First-principles data

With r2SCAN-D4//ωB97X-D3(BJ), we obtain for the gas-phase dissociative ionization e⁻ + BCpCl2 → BCpCl + Cl⁺ + 2 e⁻ (remark: not checked against measurements) a thermochemical threshold energy at 0 K of 17.83 eV.